- Ti4ZnGa11 (P4mm): SevenNet-l3i5 (machine-learned potential) bulk modulus 103 GPa
- AgSnSiP₃ (P1): PET-OMAD-S (machine-learned potential) bulk modulus 77 GPa
- NbRh₅In₄ (P4/mmm): MACE-MPA-0 (machine-learned potential) bulk modulus 148 GPa
- MgSc₃Ni₂ (P4/mmm): PBEsol bulk modulus 73 GPa
- dizirconium carbide (P3̄m1): r2SCAN bulk modulus 125 GPa
- Ni₅Ge (Cmmm): PBEsol bulk modulus 222 GPa
- lithium hexafluorotitanate (P3̄1m): PBEsol bulk modulus 64 GPa
- TiWGe2Si2 (F222): PBEsol bulk modulus 169 GPa
- SrCaPd2O6 (Amm2): r2SCAN bulk modulus 156 GPa
- Lu₄S₅O₃ (Cm): MACE-MPA-0+D3(BJ) (machine-learned potential) bulk modulus 79 GPa
- TiMo₂Al (F4̄3m): PET-OMat-S (machine-learned potential) bulk modulus 174 GPa
- Pd₂Ag₅ (C2/m): PET-OMat-S (machine-learned potential) bulk modulus 107 GPa
- Sr₂PdAg (P2₁/m): PBEsol bulk modulus 38 GPa
- Hf₄AuZnN₂ (P6̄m2): PBEsol bulk modulus 169 GPa
- Rb2TeSe2 (Cmc21): PBEsol bulk modulus 19 GPa
- Rb₂ReBr₆ (Fm3̄m): r2SCAN (remark: not the ground state) bulk modulus 14 GPa
- CaIrSn (P4/nmm): MACE-MPA-0 (machine-learned potential) bulk modulus 49 GPa
- RuRhAl2 (P4/mmm): r2SCAN bulk modulus 218 GPa
- LaMn₃Ge₂ (P6₃/mmc): PBEsol bulk modulus 119 GPa
- Sn5SSe4 (C2/m): PET-MAD-S 1.6 (machine-learned potential) bulk modulus 51 GPa
- MnGa3 (Fmmm): r2SCAN (remark: doubtful: two programs disagree under PBEsol) bulk modulus 67 GPa
- Cu₄CoSi₂S₇ (C2): r2SCAN (remark: not the ground state) bulk modulus 89 GPa
- NbW₂Pt₂Si₆ (Cm): PET-OMAD-S (machine-learned potential) bulk modulus 197 GPa
- Mg₂Cd₂Te₃S (Cm): MACE-MPA-0+D3(BJ) (machine-learned potential) bulk modulus 43 GPa
- Pt2Cu13 (P-1): PET-OMAD-S (machine-learned potential) bulk modulus 162 GPa
- Nb6WIr (Amm2): PBEsol bulk modulus 226 GPa
- SrCa2Zn5Ga4 (C2): PET-OMat-S (machine-learned potential) bulk modulus 47 GPa
- Cd₂Cu₃Ga (P6₃/mmc): SevenNet-l3i5 (machine-learned potential) bulk modulus 106 GPa
- Ru₄Ir₄Ni (I4/mmm): SevenNet-l3i5 (machine-learned potential) bulk modulus 312 GPa
- Mg₂Hg₂ZnCd₃S₈ (Pm): MACE-MPA-0 (machine-learned potential) bulk modulus 52 GPa
- LiCdI₃ (C2/m): PET-MAD-S 1.6+D3(BJ) (machine-learned potential) bulk modulus 12 GPa
- Ca2MnO4 (Pbam): MACE-MPA-0 (machine-learned potential) bulk modulus 125 GPa